DFT results

Nb4CoBe (No. 127)
functional: r²SCAN
magnetic moment: 0.00 μB/atom

zincblende AgO
functional: r²SCAN
remark: the magnetic order is undecided
magnetic moment: 0.45 μB/atom

Sr2PtGaGe2 (No. 156)
functional: r²SCAN+rVV10
magnetic moment: 0.00 μB/atom

NaCo2AuO4 (No. 164)
functional: r²SCAN+U
magnetic moment: 0.00 μB/atom

BaNiF5 (No. 12)
functional: r²SCAN+U
magnetic moment: 0.00 μB/atom

AlCr3N4 (No. 221)
functional: r²SCAN
magnetic moment: 0.00 μB/atom

TlSeH (No. 87)
functional: r²SCAN
magnetic moment: 0.00 μB/atom

Sr4CdZnP4 (No. 25)
functional: r²SCAN
magnetic moment: 0.00 μB/atom

PdAuAl4 (No. 123)
functional: r²SCAN
magnetic moment: 0.00 μB/atom

Li2SrGeS4 (No. 121)
functional: rev-vdW-DF2
magnetic moment: 0.00 μB/atom

LaNiC2 (Cc)
functional: r²SCAN
magnetic moment: 0.00 μB/atom

TiVW4 (No. 123)
functional: r²SCAN
magnetic moment: 0.00 μB/atom

VMnCo3Sn (P-3m1)
functional: r²SCAN
magnetic moment: 1.17 μB/atom

ZnCl2 (No. 152)
functional: GGA-PBEsol
magnetic moment: 0.00 μB/atom

Lu2Zn3P4 (No. 194)
functional: r²SCAN
magnetic moment: 0.00 μB/atom

BaPd5 (No. 191)
functional: r²SCAN
magnetic moment: 0.00 μB/atom

LuSiI (No. 164)
functional: r²SCAN+rVV10
magnetic moment: 0.00 μB/atom

LiRu2As (No. 225)
functional: r²SCAN
magnetic moment: 0.00 μB/atom

CuBeP (No. 216)
functional: HSE
magnetic moment: 0.00 μB/atom

Sr2AgO3 (No. 71)
functional: r²SCAN+rVV10
magnetic moment: 0.00 μB/atom

Ca2InN (No. 63)
functional: r²SCAN
magnetic moment: 0.00 μB/atom

Na2PdCl4 (No. 83)
functional: r²SCAN
magnetic moment: 0.00 μB/atom

KGeSiH (No. 156)
functional: r²SCAN
magnetic moment: 0.00 μB/atom

Li3GaF6 (R3)
functional: r²SCAN
magnetic moment: 0.00 μB/atom

Cs6HgBi2 (Fm-3m)
functional: r²SCAN+rVV10
magnetic moment: 0.00 μB/atom

Ge2SbSeBr2 (No. 164)
functional: HSE06+D3
magnetic moment: 0.00 μB/atom

NaBaPtH5 (No. 44)
functional: GGA-PBEsol
magnetic moment: 0.00 μB/atom

NaMgPd2Sb2 (No. 115)
functional: r²SCAN
magnetic moment: 0.00 μB/atom

LiPt2In (No. 123)
functional: GGA-PBEsol
magnetic moment: 0.00 μB/atom

Y4NiCu3Si4 (No. 194)
functional: r²SCAN
magnetic moment: 0.00 μB/atom

La2SiCl2 (No. 12)
functional: r²SCAN+rVV10
magnetic moment: 0.00 μB/atom

UIr3 (Pm-3m)
functional: GGA-PBEsol
magnetic moment: 0.00 μB/atom